Calculated properties

Crystal	Space group	Case	Method	Remark	Result
orthorhombic BaZnC₂N₄	Pbca, No. 61	(001) slab, N-terminated, with C beneath	DFT (r2SCAN)	-	filled surface states above valence top 0.61 eV; empty surface states below conduction bottom 0.31 eV; tensile surface stress averaged over directions -0.9 N/m
monoclinic hafnium zirconate (HfZrO₄)	Pc, No. 7	Ta_Hf-v_Hf associate, ordered alloy structure	PBE0	Ta_Hf–v_Hf(-4) may not be converged; Ta_Hf–v_Hf(-5) may not be converged	transition level above valence band (-4/-5) 5.84 eV
monoclinic K₃H₅P₄O₁₄	C2/c, No. 15	(110) slab, terminated by H (out of KHPO₂), with a half layer of O, HPO, K, O, O, O, a half layer of O, HPO, KPO₂ (out of KHPO₂) and O beneath	DFT (r2SCAN)	-	outer atoms move out from slab middle (H) -0.67 Å
monoclinic zirconium selenite (Zr(SeO₃)₂)	P2₁/c, No. 14	(001) slab, terminated by Se (out of SeO), with O, O (out of SeO), O, Zr, O, SeO, O, O, SeO and O beneath	DFT (r2SCAN)	-	computed gap at face 4.33 eV
tetragonal NaRbS	P4/nmm, No. 129	-	r²SCAN+rVV10 with HSE06 band edges	only lower bounds	p type limit above valence band -0.16 eV; n type limit below conduction band -0.23 eV
BaV3O8	P21/m	(100) surface, ending in 2 O over O, from the bulk band edges	hybrid DFT (HSE06)	-	ionization potential 8.29 eV
monoclinic K₂Zn₃Se₄O₁₂	C2/c, No. 15	(100) slab, K-terminated, with Se beneath, from the bulk band edges	hybrid DFT (HSE06)	-	ionization potential 6.15 eV
orthorhombic Sr₃BaO₄	Cmmm, No. 65	v_Ba center	r²SCAN with HSE06 band edges	further charges may be stable	zero phonon line (electron capture at charge -1) 3.05 eV; relaxation energy (electron capture at charge -1) 0.82 eV; mean phonon energy (electron capture at charge -1) 36 meV; lower bound on the Huang Rhys factor (electron capture at charge -1) 23.0; classical barrier to nonradiative capture (electron capture at charge -1) 1.53 eV; emission peak if radiative (electron capture at charge -1) 2.24 eV
β-hafnium molybdate	C2/c, No. 15	v_Mo⁰ center, under molybdenum-rich conditions	DFT (r2SCAN)	-	defect formation energy 11.77 eV
triclinic Li₂Rb₂SiO₄	P-1, No. 2	Li_Si center, at the allowed chemical potentials that minimize its formation energy	r²SCAN with HSE06 band edges	further charges may be stable	formation energy with Fermi level at valence band top (charge 0) 2.50 eV; formation energy with Fermi level at valence band top (charge -1) 4.40 eV; formation energy with Fermi level at valence band top (charge -2) 7.77 eV; formation energy with Fermi level at valence band top (charge -3) 11.87 eV
Co₇Nb₆ μ phase	-	(0001) slab, terminated by 3 Co, with Nb beneath	DFT (r2SCAN)	-	work function 4.89 eV
scheelite-type scandium orthovanadate	I4₁/a, No. 88	Hᵢ center, at the allowed chemical potentials that minimize its formation energy	r²SCAN with HSE06 band edges	-	formation energy with Fermi level in mid gap 0.25 eV
monoclinic hafnium(IV) oxide	-	Mg_Hf-Sn_Hf associate	hybrid DFT (HSE06)	-	net spin moment (charge 0) 0 μB; net spin moment (charge -2) 0 μB; net spin moment (charge -4) 0 μB
orthorhombic Al₂Ca₅Sb₆	Pbam, No. 55	Sn_Sb center, Wyckoff position 4h (0.02, 0.4, 0.5), at the chemical potential limit most favourable to the defect	r²SCAN+rVV10 with HSE06 band edges	-	formation energy with Fermi level at valence band top (charge +1) 0.42 eV; formation energy with Fermi level at valence band top (charge 0) 0.38 eV; formation energy with Fermi level at valence band top (charge -1) 0.67 eV
1T-stannic selenide	P-3m1, No. 164	Br_Se center, at the allowed chemical potentials that minimize its formation energy	r²SCAN+rVV10 with HSE06 band edges	-	formation energy with Fermi level at valence band top (charge +1) -0.59 eV; formation energy with Fermi level at valence band top (charge 0) 0.69 eV
orthorhombic ZnTi₃O	Cmcm, No. 63	v_Zn⁰ center, under zinc-rich conditions	DFT (r2SCAN)	-	defect formation energy 2.32 eV